Relaxed structures from a DFT study of interstitial H in amorphous SnO2

They can include metastable forms and reference structures, such as a clean host or a free molecule. Learned potentials proposed many of the starting structures, and made any amorphous part.

A periodic cell (1 H, 104 O and 52 Sn atoms, charge -1), relaxed in HSE06:
157
Lattice="12.7492 0 0 0 12.7492 0 0 0 12.7492" pbc="T T T"
O 9.762 5.921 0.102
O 1.896 7.715 0.135
Sn 1.129 1.158 0.327
O 5.752 7.605 0.427
O 6.592 0.988 0.494
Sn 8.81 7.698 0.499
Sn 10.182 2.048 0.584
Sn 4.121 3.832 0.576
O 3.098 2.137 0.706
O 5.989 4.589 0.652
O 0.111 5.907 0.677
O 4.017 12.305 0.712
O 8.579 3.327 0.767
Sn 12.201 9.994 0.804
O 1.533 10.269 0.907
O 6.549 11.271 1.16
H 3.813 11.509 1.223
O 11.734 0.897 1.326
O 0.568 2.986 1.273
Sn 1.963 6.138 1.485
O 3.792 9.415 1.54
O 7.808 9.109 1.589
Sn 5.823 9.36 1.613
O 7.83 6.326 1.715
O 9.214 0.68 1.751
O 3.844 5.505 1.806
O 10.16 8.202 1.842
O 10.618 10.803 1.818
O 10.751 3.516 2.014
Sn 9.207 4.879 2.013
Sn 5.826 6.083 1.961
O 1.83 0.405 2.056
Sn 7.31 0.056 2.217
Sn 3.857 1.053 2.207
O 5.074 2.682 2.387
O 0.07 9.286 2.64
Sn 2.15 9.483 2.747
Sn 10.769 12.537 2.737
Sn 9.252 9.589 2.945
Sn 12.449 3.448 3.043
O 2.086 7.422 3.001
O 5.338 0.044 3.111
O 0.752 5.131 3.12
O 5.614 7.735 3.069
O 8.222 3.695 3.338
O 8.575 11.569 3.413
O 5.971 10.17 3.469
O 3.003 11.377 3.519
O 5.677 5.043 3.792
O 9.814 5.679 3.759
O 12.502 11.718 3.817
O 7.456 1.241 3.873
Sn 6.398 3.08 3.91
Sn 1.437 0.051 3.962
O 3.006 1.389 4.07
O 0.147 1.71 4.125
O 10.311 0.554 4.527
O 8.209 8.78 4.515
Sn 4.828 11.45 4.513
Sn 12.415 9.718 4.568
O 10.447 9.852 4.572
O 11.348 3.584 4.731
Sn 1.385 6.232 4.723
O 2.767 4.774 4.798
Sn 6.23 8.646 4.812
O 1.73 9.62 4.75
O 12.679 7.684 5
Sn 9.345 4.263 5.053
Sn 8.403 0.035 5.24
Sn 4.434 5.664 5.28
O 5.188 2.435 5.476
O 3.026 7.196 5.528
O 4.557 9.674 5.494
O 6.667 11.639 5.578
Sn 11.531 1.749 5.674
O 7.347 3.913 5.652
O 5.723 7.065 5.95
O 1.672 0.176 5.97
Sn 3.429 1.508 5.997
O 9.579 2.389 6.098
O 4.382 12.509 6.228
Sn 9.08 9.525 6.267
Sn 2.894 9.01 6.399
O 0.353 5.746 6.522
O 10.27 7.911 6.561
O 12.467 9.905 6.604
O 9.217 11.463 6.562
O 7.427 1.163 6.723
O 7.068 9.106 6.728
O 11.927 0.109 7.017
O 4.803 4.629 6.961
O 9.963 4.979 6.986
Sn 12.415 7.801 6.988
Sn 6.312 3.02 7.122
O 2.565 2.756 7.167
Sn 6.148 12.515 7.327
O 11.808 2.777 7.412
O 2.558 10.602 7.481
Sn 0.959 11.676 7.466
O 1.547 8.039 7.639
O 7.528 6.388 7.894
Sn 6.095 7.817 7.947
Sn 9.713 2.998 7.995
Sn 12.193 4.722 7.969
O 4.135 8.234 8.002
O 5.215 1.451 8.079
Sn 9.527 6.846 8.106
O 7.852 3.581 8.35
Sn 3.413 4.111 8.4
O 11.577 6.673 8.46
O 9.083 8.944 8.532
O 9.583 1.165 8.826
O 7.216 11.826 8.816
Sn 11.07 12.519 8.817
O 0.996 3.94 8.916
O 1.722 0.218 8.985
O 12.541 11.136 9.093
O 5.475 3.8 9.154
O 3.031 5.752 9.266
Sn 2.68 7.639 9.315
O 10.735 4.019 9.367
Sn 1.113 2.049 9.504
Sn 7.14 5.091 9.549
O 6.344 9.177 9.514
O 3.125 2.631 9.767
O 9.079 6.138 9.915
O 5.936 6.635 9.932
Sn 8.109 10.09 9.861
O 9.669 11.516 9.863
O 12.208 0.868 10.062
Sn 4.94 1.863 10.099
O 0.991 7.924 10.227
Sn 8.345 0.315 10.271
O 6.943 1.696 10.414
O 4.72 0.03 10.754
Sn 0.757 11.893 10.834
O 3.804 8.168 10.93
O 2.238 10.588 10.924
O 12.136 5.529 11.026
O 8.03 4.204 11.099
Sn 10.1 4.875 11.137
Sn 5.836 8.2 11.246
O 7.52 11.48 11.302
O 0.975 2.568 11.437
O 7.954 8.502 11.544
O 9.06 1.436 11.77
O 5.179 2.939 11.795
Sn 0.165 7.227 11.824
O 11.105 3.409 12.119
O 12.111 11.335 12.12
O 5.113 9.983 12.178
Sn 5.721 12 12.231
Sn 7.177 2.724 12.252
Sn 2.942 9.435 12.334
Sn 0.303 4.169 12.357
O 11.613 8.54 12.361
O 2.331 4.758 12.689

A periodic cell (104 O and 52 Sn atoms), relaxed in r2SCAN:
156
Lattice="12.7492 0 0 0 12.7492 0 0 0 12.7492" pbc="T T T"
O 9.779 5.958 0.118
O 1.905 7.771 0.149
O 5.853 7.582 0.407
O 6.706 1.035 0.514
Sn 8.73 7.691 0.479
Sn 0.884 1.216 0.583
Sn 10.172 2.055 0.57
O 4.046 12.265 0.565
O 8.599 3.342 0.695
Sn 3.982 3.717 0.707
O 5.927 4.518 0.655
O 0.077 5.976 0.68
O 2.86 2.065 0.851
Sn 12.506 10.308 0.85
O 1.765 10.352 0.965
O 6.628 11.284 1.146
O 0.504 3.11 1.316
O 11.741 0.958 1.433
Sn 1.927 6.196 1.493
O 7.836 9.11 1.614
O 3.872 9.18 1.569
Sn 5.861 9.409 1.613
O 7.799 6.3 1.704
O 10.205 8.196 1.724
O 10.769 10.875 1.695
O 9.244 0.714 1.778
O 3.803 5.491 1.776
Sn 5.791 6.09 1.937
O 1.703 0.147 1.998
Sn 9.211 4.893 1.997
Sn 3.845 0.778 2.072
O 10.708 3.507 2.051
Sn 7.353 0.061 2.221
O 4.998 2.586 2.301
O 0.212 9.333 2.607
Sn 2.312 9.487 2.804
Sn 10.721 12.516 2.81
Sn 9.336 9.542 2.912
O 5.409 0.056 3.137
Sn 12.405 3.535 3.087
O 2.145 7.414 3.064
O 5.657 7.731 3.075
O 0.771 5.177 3.155
O 8.191 3.7 3.279
O 8.725 11.558 3.398
O 6.055 10.191 3.486
O 3.08 11.401 3.529
O 5.634 5.008 3.745
Sn 6.362 3.047 3.811
O 9.808 5.706 3.751
O 7.504 1.241 3.895
O 12.486 11.719 3.867
Sn 1.417 0.061 3.957
O 2.994 1.357 3.963
O 0.16 1.765 4.123
O 8.281 8.768 4.511
Sn 12.479 9.674 4.528
O 10.512 9.842 4.53
Sn 4.902 11.466 4.545
O 10.331 0.606 4.572
O 11.351 3.662 4.79
Sn 1.444 6.204 4.782
Sn 6.287 8.627 4.803
O 1.792 9.633 4.784
O 2.804 4.699 4.885
Sn 9.316 4.29 5.049
O 12.722 7.656 5.016
Sn 8.449 0.077 5.303
Sn 4.485 5.612 5.335
O 5.161 2.465 5.404
O 4.605 9.668 5.495
O 7.335 3.934 5.586
O 3.076 7.156 5.589
O 6.738 11.641 5.633
Sn 11.563 1.812 5.698
Sn 3.39 1.571 5.914
O 1.673 0.219 5.958
O 5.76 7.042 5.957
O 9.575 2.399 6.111
O 4.406 12.577 6.226
Sn 9.124 9.531 6.283
Sn 2.948 9.005 6.424
O 12.472 9.934 6.549
O 0.384 5.725 6.607
O 10.32 7.901 6.55
O 9.344 11.489 6.627
O 7.426 1.178 6.736
O 7.098 9.111 6.714
O 11.96 0.12 6.962
Sn 6.359 2.987 7.032
O 4.918 4.577 7.048
O 9.891 4.98 6.997
Sn 12.428 7.767 7.012
O 2.557 2.747 7.229
Sn 0.911 11.59 7.304
Sn 6.129 12.534 7.383
O 11.832 2.801 7.463
O 2.593 10.648 7.456
O 1.541 8.12 7.651
O 7.523 6.374 7.88
Sn 6.106 7.827 7.946
Sn 9.684 3.023 8.011
O 4.14 8.257 8.025
O 5.263 1.544 8.104
Sn 12.246 4.722 8.11
Sn 9.519 6.835 8.1
O 7.779 3.557 8.38
Sn 3.498 4.061 8.49
O 11.562 6.662 8.502
O 9.096 8.956 8.503
Sn 10.956 12.444 8.662
O 9.538 1.152 8.779
O 7.285 11.867 8.814
O 12.454 10.991 8.944
O 1.778 0.09 9.01
O 2.832 5.746 9.045
O 0.882 3.878 9.25
Sn 2.67 7.65 9.336
O 5.381 3.855 9.429
O 10.687 4.021 9.408
Sn 1.104 1.945 9.548
O 6.335 9.218 9.492
Sn 7.097 5.105 9.555
O 3.085 2.554 9.828
Sn 8.107 10.123 9.846
O 12.217 0.695 9.94
O 9.048 6.17 9.931
O 5.88 6.663 9.877
O 9.701 11.481 9.891
Sn 4.973 1.851 10.145
O 0.924 7.81 10.163
Sn 8.389 0.352 10.371
Sn 0.805 11.722 10.48
O 7.001 1.777 10.608
O 4.85 12.694 10.57
O 2.186 10.393 10.839
O 12.09 5.616 11.044
O 3.806 8.13 10.961
O 7.944 4.29 11.166
Sn 10.061 4.902 11.159
Sn 5.846 8.207 11.223
O 7.53 11.493 11.326
O 7.954 8.517 11.505
O 0.878 2.268 11.592
O 9.536 1.21 11.679
Sn 0.146 7.353 11.871
O 4.973 2.765 11.95
O 11.127 3.458 12.138
O 11.947 9.055 12.201
O 5.151 9.968 12.187
Sn 5.707 12.055 12.245
Sn 0.305 4.188 12.293
Sn 6.963 2.925 12.407
Sn 3.057 9.483 12.379
O 0.22 12.103 12.378
O 2.272 4.735 12.659
